Computed values

compound  system  functional  remark  result
S on Se's site in free-standing monolayer 1T-ZrSe2  -  r²SCAN+rVV10  such values missed their lab check  (2+/0) defect level above the top of the valence band -0.74 eV; (2+/0) defect level below the bottom of the conduction band 1.58 eV; ε(+2/0) − E_vac -6.73 eV
amorphous InGaZnO₄ with 6.9 OH/nm²  reaction O-SnMe(NMe2)2* + H2O → O-SnMe(NMe2)(OH)* + HNMe2 (co-reactant's ligand exchange; following O-H* + SnMe(NMe2)3 → O-SnMe(NMe2)2* + HNMe2; the grafted Sn is bonded to two O of the surface), cell cross-section 1.16 nm² parallel to the surface  r²SCAN+rVV10  this method missed its lab check on barriers; a higher saddle may lie on the way; one patch of a glass that a learned potential made  barrier height referenced to the adsorbed state 0.59 eV; transition-state energy relative to the separated reactants -0.36 eV; reverse activation energy from the adsorbed products 0.55 eV; overall kinetic barrier for reaction and desorption (largest cumulative climb between any state and a later one) 0.62 eV
non-crystalline Zn₂SiO₄  reaction Si-O + H2O → Si-OH + H-O of one molecule with one Si-O bond, single site picked for low TS energy, d(Si–O) = 1.6 Å, attacked Si coordination 4 O, leaving O coordination 1 Si + 1 Zn, ∠Si–O–Zn = 109°  r²SCAN+rVV10  barely checked against measurements; a learned potential made the glass; other bonds change too; probably about 0.2 eV too low, to judge by coupled cluster on molecules; the search is unsure in glasses with a metal; the highest of 2 saddles  relative TS energy ΔETS (w.r.t. the gas-phase reactant and guest-free glass) -0.32 eV
isolated V⁰–Ag⁰ atom pair  most stable electronic state found, E = 0 for the dissociated atoms  scalar-relativistic Hartree-Fock  not checked against measurements  interatomic potential energy U(r) at r = 1.2 Å 56.22 eV; interatomic potential energy U(r) at r = 1.3 Å 38.42 eV; interatomic potential energy U(r) at r = 1.4 Å 26.29 eV; interatomic potential energy U(r) at r = 1.5 Å 17.98 eV; interatomic potential energy U(r) at r = 1.6 Å 12.44 eV; interatomic potential energy U(r) at r = 1.8 Å 5.931 eV